Task: estimate the HSE06+D3(BJ) result for a sheet of Hf2VSnS8 (P2/m) (1 layer).
Answer: electron affinity 5.93 eV

Task: estimate the GGA-PBEsol result for the (010) surface of GeS2 (Fdd2) (9.4 Å film).
Answer: electron affinity 4.64 eV

Q: What does WC give for the (010) surface of double perovskite MgLa2ZrO6 (11.5 Å film)?
A: The electron affinity is 1.69 eV.

Task: estimate the r2SCAN meta-GGA result for a (11-20) thin film of francium lutetium sulfide (FrLuS2) (about 8 Å thick (on the ordered crystal's own axes), with K for the outermost Fr).
Answer: electron affinity 1.91 eV

Task: estimate the GGA-PBEsol result for Zr substituting for Sc in a sheet of ScSe2 (1 in 12).
Answer: electron affinity 5.01 eV

Q: What does HSE06 hybrid DFT give for the point defect P_S in a sheet of GdSI (1 in 12) (remark: doubtful)?
A: The electron affinity is 6.07 eV.

Task: estimate the PBEsol+D3(BJ) result for a nanosheet of phosphonium bromide (P4/nmm, No. 129) (2 layers).
Answer: electron affinity 2.37 eV

Q: What does HSE06 hybrid DFT give for the (100) surface of perovskite lanthanum vanadite (Pnma, No. 62) (8.2 Å film) (remark: not the ground state; doubtful)?
A: The electron affinity is 2.31 eV.

Q: What does HSE06 hybrid DFT give for a (11-20) thin film of barium calcium telluride (Ba4CaTe5) (about 10 Å thick ({110} on the underlying cubic axes), with Sr for the outermost Ba)?
A: The electron affinity is 2.46 eV.

Q: What does vdW-DF-cx give for the (100) surface of BaSrCdPBi (Cmc21) (4.6 Å film)?
A: The electron affinity is 2.39 eV.

Task: estimate the GGA-PBEsol result for the (11-20) surface of magnesium lead tin sulfide (Mg2Pb2SnS5) (R-3m, No. 166) (7.9 Å film).
Answer: electron affinity 3.39 eV

Q: What does HSE06 hybrid DFT give for the (11-20) surface of La2AsSb (P6_3/mmc, No. 194) (6.6 Å film)?
A: The electron affinity is 3.29 eV.

Q: What does GGA-PBEsol give for the (110) surface of In2AsBi (I-42d, No. 122) (6.9 Å film)?
A: The electron affinity is 4.42 eV.

Q: What does DFT-LDA give for the (100) surface of Cs2NbSeCl5 (I4mm, No. 107) (7.3 Å film)?
A: The electron affinity is 4.62 eV.

Task: estimate the vdW-DF-cx result for the (110) surface of FrInO2 (I-42d) (20.2 Å film) (remark: doubtful: the cell may not be fully relaxed).
Answer: electron affinity 3.12 eV

Q: What does HSE06 hybrid DFT give for the (11-20) surface of potassium lead tin arsenide (K2PbSnAs2) (P3m1, No. 156) (10.5 Å film)?
A: The electron affinity is 2.82 eV.

Task: estimate the mBEEF result for the (11-20) surface of rubidium potassium arsenide (RbK5As2) (P3m1, No. 156) (14.4 Å film).
Answer: electron affinity 2.16 eV

Task: estimate the GGA-PBEsol result for the (010) surface of Sr5SnSe6 (C2/m) (13.1 Å film).
Answer: electron affinity 1.84 eV

Task: estimate the HSE06 hybrid DFT result for the (100) surface of rubidium silver chloride (RbAg2Cl3) (Immm, No. 71) (8.5 Å film).
Answer: electron affinity 3.03 eV

Q: What does GGA-PBEsol give for the (100) surface of InAl4As3Sb2 (Imm2, No. 44) (8.4 Å film)?
A: The electron affinity is 4.22 eV.

Task: estimate the HSE06 hybrid DFT result for the (001) surface of hafnium disulfide (Fd-3m, No. 227) (10.2 Å film).
Answer: electron affinity 4.82 eV

Task: estimate the HSE06 hybrid DFT result for the (100) surface of Pb2Sn2SeTe3 (C2/m, No. 12) (14.5 Å film).
Answer: electron affinity 4.01 eV

Task: estimate the N12-SX result for the (11-20) surface of magnesium indium vanadium chloride (MgInVCl6) (P312, No. 149) (12.6 Å film) (remark: doubtful: this k-mesh is coarse for a metal).
Answer: electron affinity 4.71 eV

Q: What does r2SCAN+D4 give for the (100) surface of rubidium lithium zinc oxide (RbLiZnO2) (C2/m, No. 12) (14.3 Å film)?
A: The electron affinity is 0.78 eV.

Task: estimate the GGA-PBEsol result for the (010) surface of magnesium cadmium zinc sulfide (Mg2CdZnS4) (Cm, No. 8) (8.0 Å film).
Answer: electron affinity 3.66 eV

Task: estimate the GGA-PBEsol result for the (001) surface of In2S2Se (C2/c, No. 15) (6.0 Å film).
Answer: electron affinity 4.69 eV

Q: What does r2SCAN+D3(BJ) give for a nanosheet of ReSeTe (P-1, No. 2) (1 layer)?
A: The electron affinity is 3.82 eV.

Q: What does HSE12 give for a (100) thin film of potassium manganese fluoride (about 9 Å thick, with Cl for the outermost F)?
A: The electron affinity is 2.71 eV.

Task: estimate the HSE06 hybrid DFT result for the (11-20) surface of CdHgSSe (P3m1, No. 156) (4.2 Å film).
Answer: electron affinity 3.63 eV

Q: What does GGA-PBEsol give for the (010) surface of InAlBSb3 (Cm, No. 8) (8.3 Å film)?
A: The electron affinity is 4.41 eV.

Task: estimate the HSE06 hybrid DFT result for the (010) surface of calcium metaniobate (C2/m, No. 12) (3.8 Å film).
Answer: electron affinity 3.26 eV

Q: What does GGA-PBEsol give for the (11-20) surface of magnesium lanthanum vanadium oxide (MgLa2VO6) (R-3, No. 148) (5.5 Å film)?
A: The electron affinity is 2.78 eV.